DFT results

With MACE-MPA-0 (machine-learned potential), we obtain for InNiMg₅ (No. 123) a mean atomic volume of 21.1 Å³/atom.